DFT results

Calculations on cubic CuAgB<sub>2</sub>C<sub>8</sub>N<sub>8</sub> (F-43m, cubic) with GGA-PBEsol yield a harmonic average of the effective mass of holes over crystal directions of 4.901 mₑ, a VRH shear modulus G of 5.67 GPa, an aggregate Young's modulus Y (VRH) of 16.47 GPa, a largest normal-mode wavenumber at the simulation cell's Brillouin-zone center of 2353 1/cm, a median energy of optical transitions of 7.307 eV and a ν<sub>VRH</sub> of 0.451. Calculations on the (010) surface of MgZn2Te3 (Cc) (13.2 Å film) with HSE yield a calculated band-gap energy of 2.75 eV. Calculations on orthorhombic Cu<sub>2</sub>Al (Cmcm, orthorhombic) with WC (remark: doubtful: it includes the strain energy of another functional's geometry) yield an enthalpy of formation of -0.21 eV/atom. As measured, Cu2Al (γ) has a formation enthalpy of -0.238 eV/atom. Calculations on orthorhombic Ti<sub>3</sub>Sn (010) (film 5.2 angstroms in thickness) with HSE yield a density of states within about 0.2 eV of the Fermi energy of 1.140 states/eV per atom. With r2SCAN+SOC, we obtain for the (100) surface of Ti5Pd (Cmmm) (8.7 Å film) a work function φ of 4.23 eV. Calculations on Ni substituting for Fe (next to 8 Fe) in D03 Fe3Ga (Fm-3m) (1 in 24) with GGA-PBEsol yield a density of states within about 0.4 eV of the Fermi energy of 1.041 states/eV per atom, a DOS spin polarization near E<sub>F</sub> of -29.71 %, a total magnetization of the cell of 45.35 μB and a highest spin magnetic moment among all atomic sites of 2.410 μB. With vdW-DF3-opt1, we obtain for the (110) surface of Y5AsSb4 (I4/mmm) (12.1 Å film) a density of states within about 0.2 eV of the Fermi energy of 0.124 states/eV per atom. With HSE, we obtain for hexagonal MoRuGe (11-20) (P-6m2, hexagonal) (film 10.5 angstroms in thickness) (remark: doubtful: it includes the strain energy of another functional's geometry) a surface energy γ of 2.49 J/m2. With r²SCAN, we obtain for orthorhombic LaNi<sub>2</sub>SbN (Cmcm, orthorhombic) an enthalpy of formation of -0.72 eV/atom. With GGA-PBEsol, we obtain for trigonal InB<sub>2</sub>P<sub>2</sub>As (11-20) (P3m1, trigonal) (film 7.0 angstroms in thickness) a calculated band-gap energy of 0.36 eV. Calculations on the (100) surface of Cu3Al5 (C2/m) (4.6 Å film) with MS-PBEl yield a work function φ of 4.22 eV. With r²SCAN, we obtain for orthorhombic CaNi<sub>2</sub>O<sub>5</sub> (100) (Pmmn, orthorhombic) (film 3.6 angstroms in thickness) a highest spin magnetic moment among all atomic sites of 0.690 μB. With r²SCAN, we obtain for a P-for-N substitution (site 4 of 4) in rhombohedral Hf<sub>2</sub>Ti<sub>5</sub>N<sub>7</sub> (R-3m, rhombohedral) (x_P = 4.76%) a density of states within about 0.4 eV of the Fermi energy of 0.389 states/eV per atom. Calculations on a freestanding sheet of triclinic CuC<sub>3</sub>NH<sub>4</sub>I (P-1, triclinic) (2-layer) with HSE06+D3 yield a cleaving energy of 0.20 J/m2. With MS0, we obtain for monoclinic Y<sub>2</sub>Ag<sub>2</sub>ZrTiS<sub>8</sub> (C2/m, monoclinic) a photon energy at which the absorption coefficient reaches 10 μm⁻¹ of 1.902 eV, a reflectance at 589 nm of 31.57 %, a real refractive index (589 nm) of 3.392, an absorption index k at 589 nm of 0.733, a real refractive index (193 nm) of 2.187 and an absorption index k at 193 nm of 1.286. With HSE03, we obtain for tetragonal ordered Ta<sub>0.75</sub>Nb<sub>0.25</sub>Zn (I4mm, tetragonal) a calculated band-gap energy of 0.00 eV. Calculations on a neutral vacancy on the Cu sublattice (5-fold site) in tetragonal La<sub>2</sub>PdCu<sub>3</sub>Ge<sub>4</sub> (P-4m2, tetragonal) (pure-element reservoirs, 30-atom supercell) with SOGGA (remark: doubtful: it includes the strain energy of another functional's geometry) yield an E<sub>form</sub> of 1.16 eV. With optPBE-vdW, we obtain for TiCr2AlC2 (P63/mmc) a density of states within about 0.4 eV of the Fermi energy of 0.698 states/eV per atom, a DOS spin polarization near E<sub>F</sub> of 22.60 % and a highest spin magnetic moment among all atomic sites of 1.018 μB. With BEEF-vdW, we obtain for tetragonal BaGaAlTe<sub>4</sub> (100) (P4/nbm, tetragonal) (film 12.6 angstroms in thickness) an EA of 4.31 eV. With GGA-PBEsol, we obtain for neutral antisite Zn on the Ni sublattice (next to 10 Ni and 2 Zn) in cubic Ni<sub>7</sub>Zn (Fm-3m, cubic) (32-atom supercell) an average nearest-neighbor outward relaxation at the defect site of 0.022 Å and a max. displacement of host atoms of 0.038 Å. Calculations on Cd substituting for In in Ca3Pt8In (R3m) (1 in 4) with GGA-PBEsol yield a ΔE<sub>sub</sub> of 0.18 eV. With r²SCAN, we obtain for a Cl-for-O substitution (3-fold site) in rhombohedral MgNi<sub>4</sub>O<sub>8</sub> (R-3m, rhombohedral) (sublattice concentration 1/16) (remark: not the ground state) a calculated highest occupied to lowest unoccupied eigenvalue gap of 0.000 eV. With HSE, we obtain for tetragonal MgZn<sub>2</sub>SnSe<sub>4</sub> (I-42m, tetragonal) a calculated band-gap energy of 1.39 eV. With r²SCAN, we obtain for a Ti-for-Ca substitution in tetragonal Ca<sub>2</sub>CoC (I-42d, tetragonal) (sublattice concentration 1/12) a ΔE<sub>sub</sub> of 0.50 eV. With HSE, we obtain for La2Pd3Ge5 (C2/c) a density of states within about 0.4 eV of the Fermi energy of 0.279 states/eV per atom. With GGA-PBEsol, we obtain for a neutral Bi-on-Ag antisite in PtAgBi6 (R-3) (32-atom cell) a density of states within about 0.4 eV of the Fermi energy of 0.517 states/eV per atom. With vdW-DF2, we obtain for orthorhombic Hf<sub>3</sub>Ir<sub>3</sub>Co<sub>3</sub>AlIn<sub>2</sub> (Imm2, orthorhombic) a net magnetic moment μ of 0.25 Bohr magnetons per atom. With r²SCAN, we obtain for Au substituting for Zn in Mg4NiZn (Fmmm) (1 in 4) a density of states within about 0.4 eV of the Fermi energy of 0.388 states/eV per atom. Calculations on a (001) film of TiGa2 (about 12 Å thick, with Al for the outermost Ga) with GGA-PBEsol yield a work function φ of 4.21 eV. Calculations on Hf substituting for Ti in Ti2WAl (Fm-3m) (1 in 16) with HSE yield a ΔE<sub>sub</sub> of 0.45 eV. Calculations on tetragonal NaLi<sub>2</sub>CrO<sub>4</sub> (I-42m, tetragonal) with GGA-PBEsol yield an enthalpy of formation of -2.01 eV/atom. Calculations on a S-for-F substitution (2-fold site) in monoclinic Zn<sub>2</sub>SiF<sub>8</sub> (C2/m, monoclinic) (sublattice concentration 1/24) with HSE (remark: doubtful: it includes the strain energy of another functional's geometry) yield a ΔE<sub>sub</sub> of 5.40 eV.